compound  symmetry  method  result
tetragonal Cs₂AgBr₇  I4/mmm  r2SCAN+rVV10  ⟨V_Bader⟩(Cs) 40.6 Å^3; ⟨V_Bader⟩(Ag) 17.2 Å^3; ⟨V_Bader⟩(Br) 35.0 Å^3
rhombohedral Ag₄Te₃S₈  R-3m  DFT-r2SCAN  ⟨V_Bader⟩(Ag) 20.6 Å^3; ⟨V_Bader⟩(Te) 20.2 Å^3; ⟨V_Bader⟩(S) 25.7 Å^3
rhombohedral Rb₃U₃GeSe₈  R-3m  r2SCAN+rVV10  ⟨V_Bader⟩(Rb) 29.3 Å^3; ⟨V_Bader⟩(U) 21.6 Å^3; ⟨V_Bader⟩(Ge) 19.1 Å^3; ⟨V_Bader⟩(Se) 37.5 Å^3
Ba2Zn6Ge3  P-62m  DFT-r2SCAN  ⟨V_Bader⟩(Ba) 26.0 Å^3; ⟨V_Bader⟩(Zn) 18.0 Å^3; ⟨V_Bader⟩(Ge) 25.4 Å^3